At the r2SCAN + spin-orbit coupling level, the lithium iridium thallium hydride LiIrTl2H6 (space group P-3m1) shows a spin splitting ΔEVB of 0.00 meV, an α (VB spin splitting) of 0.00 eV Å, a conduction-electron spin splitting of 0.00 meV and a k-linear conduction-band spin-splitting coefficient of 0.00 eV Å.

At the DFT (r2SCAN) level, intermetallic Y3Ni2In4 (space group P-6) shows a 5p orbital population per In atom (occupied states) of 2.3 and a mean energy of the filled indium 5p states measured from the Fermi level of -2.58 eV.

According to DFT (r2SCAN), intermetallic LaRhIn (space group P-62m) has an E_form of -0.81 eV atom⁻¹.

At the r2SCAN+U level, MnFe3Sb2(PO4)6 (space group P1) shows an energy above the ground-state hull of 57 meV/atom, a theoretical density of 3.64 g/cm³ and an E_form (SOC) of -2.147 eV atom⁻¹.

According to DFT (r2SCAN), the barium copper tantalum oxide Ba3CuTa2O9 (space group C2/m) has a magnetic moment of 0.00 μB/atom.

At the DFT (r2SCAN) level, V2GeC MAX phase shows a reflectance (λ = 450 nm) of 45 %, a reflectance (λ = 550 nm) of 50 %, a reflectance (λ = 633 nm) of 56 % and a reflectance (λ = 650 nm) of 55 %.

At the r2SCAN+rVV10 level, the francium sodium cadmium sulfide FrNaCdS2 (space group I-4m2) shows a me* (DOS) of 0.24 mₑ, a conduction band effective density of states Nc at room temperature of 2.9e+18 cm⁻³, an energy offset of the second conduction band from the first of 1.92 eV, a mh of 1.4 mₑ, a density of states effective mass of holes of 1.6 mₑ and an effective valence band density of states (300 K) of 5.2e+19 cm⁻³.

At the DFT (r2SCAN) level, the rubidium potassium vanadium oxide Rb2K2V2O7 (space group C2/m) shows a me* of 4.70 mₑ.

At the DFT (r2SCAN) level, intermetallic Sc2ZrPt9 (space group P4/mmm) shows a Sc 3d partial density of states at the Fermi level per eV per Sc atom of 0.12, a Zr 4d partial density of states at the Fermi level per eV per Zr atom of 0.17 and a Pt 5d partial density of states at the Fermi level per eV per Pt atom of 0.60.

According to hybrid DFT (HSE06), Mn4P6N12S (space group I-43m) has a theoretical energy band gap of 5.04 eV.

According to DFT (r2SCAN), YPtAl (space group Pnma) has a real part of the dielectric function at 633 nm of -2.5 and an optical dielectric constant (imaginary part, 633 nm) of 14.

At the DFT (r2SCAN) level, intermetallic YRhZn (space group Cmcm) (remark: metallic, and in good metals electrons carry most of the heat) shows a κe (Wiedemann–Franz, 300 K) of 29 W/m·K, a K/μ of 2.72, a P-wave velocity VP of 4.66 km/s, a shear sound velocity of 2.31 km/s, an average acoustic velocity of 2.60 km/s, a TD of 291 K and a minimum lattice thermal conductivity κ_min of 0.73 W/m·K.

At the r2SCAN+rVV10 level, the potassium silver vanadium sulfide K2AgVS4 (space group Fddd) shows a me* (DOS) of 5.6 mₑ, a conduction band effective density of states Nc at room temperature of 3.3e+20 cm⁻³, an energy offset of the second conduction band from the first of 0.00 eV, a mh of 1.3 mₑ, a density of states effective mass of holes of 2.2 mₑ and an effective valence band density of states (300 K) of 8.3e+19 cm⁻³.

At the DFT (r2SCAN) level, Cu3O2F2 (space group P21/c) shows a B0 of 95 GPa.

At the DFT (r2SCAN) level, intermetallic Ba3SrPt3 (space group R-3) shows a modulus of the strontium nuclear quadrupole coupling e²Qq/h of 47.1 MHz and a highest-frequency Sr NQR line of 7.85 MHz.

According to r2SCAN+rVV10, RbYZnBr6 (space group P312) has an energy above the ground-state hull of 55 meV/atom, a cohesive energy (E_coh) of 3.45 eV atom⁻¹ and a theoretical density of 3.80 g/cm³.

At the DFT (r2SCAN) level, yavapaiite-type SrGe(PO4)2 (space group C2/m) shows a hydrostatic pressure coefficient of the energy gap of 76.8 meV/GPa, a theoretical derivative of the band gap with respect to ln V of -5.86 eV and a hydrostatic bulk modulus of 76.3 GPa.

At the DFT (r2SCAN) level, B2 HfCo shows a site-projected magnetic moment of Hf of -0.18 μ_B and a site-projected magnetic moment of Co of 1.44 μ_B.

At the DFT (r2SCAN) level, TlBH4 (space group F-43m) shows a me* (DOS) of 3.2 mₑ, a conduction band effective density of states Nc at room temperature of 1.4e+20 cm⁻³, an energy offset of the second conduction band from the first of 1.19 eV, a mh of 1.2 mₑ, a density of states effective mass of holes of 3.2 mₑ and an effective valence band density of states (300 K) of 1.4e+20 cm⁻³.

According to DFT (r2SCAN), Sc6Ge2PTe3 (space group C2/m) has a B0 of 76 GPa.

At the hybrid DFT (HSE06) level, the lead selenide PbSe3 (space group P21/m) shows a theoretical direct band gap of 0.53 eV, a theoretical E_gap with SO coupling of 0.41 eV and a theoretical Eg^dir (with SOC) of 0.43 eV.

At the r2SCAN+rVV10 level, the zinc indium antimonide ZnInSb2 (space group I-42d) shows a B0 of 48 GPa.

According to DFT (r2SCAN), the neptunium ruthenium silicide NpRu2Si2 (space group I4/mmm) has a mean atoms-in-molecules (AIM) basin volume for Np of 20.0 Å³, a mean atoms-in-molecules (AIM) basin volume for Ru of 18.5 Å³ and a mean atoms-in-molecules (AIM) basin volume for Si of 13.6 Å³.

According to r2SCAN shifted to the HSE06 gap, the potassium strontium fluoride KSr2F6 (space group Immm) has a refractive index at 589 nm for light polarized along a of 1.42, a refractive index at 589 nm for light polarized along b of 1.57 and a refractive index along the c axis at 589 nm of 1.41.